1. Mg₃O₂Se (P6₃/mcm): r2SCAN+rVV10 net spin moment 0.00 Bohr magnetons per atom
2. BiSbCl₈ (Pnma): rev-vdW-DF2 net spin moment 0.00 Bohr magnetons per atom
3. barium metaantimonate (P3̄1m): HSE calculated E_g^dir 4.99 eV
4. CaTa2Ni4 (C2/m): r²SCAN E_form -0.21 eV/atom
5. TaNbGe2As6 (P-1): r2SCAN+rVV10 density 7.46 g/cm3, energy relative to the most stable decomposition products 82 meV atom⁻¹, crystal binding energy relative to isolated atoms 4.46 eV/atom, DOS(E_F) 0.06 per eV per atom
6. (001) Nb₆WBi surface (P4/nmm): r²SCAN surface energy σ 0.14 J/m2
7. (101̄2) Re₂TcO₆ surface (P3̄1m): r²SCAN surface energy σ 1.84 J/m2
8. Mg₂Sn₃O₈ (P6₃mc): HSE calculated E_g^dir 3.96 eV